Calculated properties

Crystal & Space group & Case & Theory & Result \\
\hline
TiMo2 & Cmmm & - & r2SCAN meta-GGA & modulus of elasticity in shear 45 GPa; elastic modulus (E) 125 GPa \\
HfZrN2IBr & P21/m, no. 11 & C_{N} & the study of a defect (r2SCAN+rVV10, against HSE06's band edges) & defect formation enthalpy at mid-gap E_F under the growth conditions most favourable to the defect 1.76 eV \\
ZnGa2GeAs4 & I-42m, no. 121 & - & r2SCAN+rVV10 & B_0 74 GPa \\
TiMoC2 & P63/mmc, no. 194 & - & r2SCAN meta-GGA & calculated band gap E_g 0.0 eV \\
TiGeSb & Pnma & - & r2SCAN meta-GGA & modulus of elasticity in shear 72 GPa; elastic modulus (E) 175 GPa \\
KCu14Ag3 & P-3m1 & - & r2SCAN meta-GGA & average volume per atom 17 Å³ per atom \\
Ag2Pd7F18 & P21/c & (10-1) surface & r2SCAN+rVV10 & surface formation energy 0.9 J m-2 \\
Sr2Sc2O5 & R-3m & - & r2SCAN+rVV10 & average volume per atom 13 Å³ per atom \\
Cs2SrF4(111) slab & Pbam, no. 55 & - & r2SCAN meta-GGA & surface formation energy 0.3 J m-2 \\
CaLaLuHfO6 & Pc, no. 7 & - & HSE06 hybrid DFT & calculated E_g^dir 6.22 eV \\
Si9Se2 & P-4m2, no. 115 & - & r2SCAN+rVV10 & B_0 49 GPa \\
MgAl2Sb4I8 & P-3m1, no. 164 & - & HSE06 hybrid DFT & calculated band gap E_g 1.2 eV \\
NaMoSeS & P-1, no. 2 & - & r2SCAN meta-GGA & B_0 75 GPa \\
CsCo20As6 & P-3m1 & - & r2SCAN meta-GGA & magnetic moment 1.3 μ_B/atom \\
YFe11Si & Imm2 & - & DFT (PBEsol) & maximum local magnetic moment 2.32 Bohr magnetons; magnetisation μ_0M 1.52 T; absolute value of the spin polarization at E_F 2 %; ferromagnetic stabilization energy relative to the lowest competing magnetic order 14 meV per magnetic atom \\
HoPSe4 & P-1, no. 2 & - & r2SCAN+rVV10 & formation energy -1.0 eV atom⁻¹ \\